r2SCAN+rVV10 predicts that a short-circuited Ta(110)/wurtzite Zn0.67Mg0.33O(0001)/Ta(110) capacitor (N = 8 cation planes, ordered supercell with zigzag chains of the less abundant cation, bcc Ta adapted to the film's in-plane lattice, single domain) (remark: not checked against measurements; an interface reacted; carriers spilled into the film in r2SCAN+rVV10, so barriers and fields reflect a pinned band edge, not the interface) has a zero-field surface-normal polarization of the local structure at mid-thickness (layered hexagonal P6₃/mmc phase taken as P = 0) of 82.6 μC cm⁻² and an electric flux density at the center of the film of 82.9 μC cm⁻².

r2SCAN+rVV10 gives a shorted capacitor of polar (Pca21) Hf0.5Zr0.5O2 (001) between Ta-ended TaN(111) electrodes (8 cation planes thick, ordered alloy, rock-salt TaN strained to fit the film, abrupt single-domain model, polarization counted from cubic fluorite, with 1 O added for each outermost cation at its top interface, polarized away from the top interface) (remark: not checked against measurements) a zero-field surface-normal polarization of the local structure at mid-thickness (cubic fluorite taken as P = 0) of 62.5 μC cm⁻², an electric flux density at the center of the film of 64.9 μC cm⁻², a mid-film ε⊥ (vs. bulk clamped to the film's in-plane lattice) of -0.4 % and a bulk-averaged out-of-plane polar cation–anion offset Δz_bulk of 0.29 Å.